Simulation summary

At the optB86b-vdW level, V3W3RhGa [R3] shows a DOS within ~0.2 eV of E$_{F}$ of 1.327 states/eV per atom.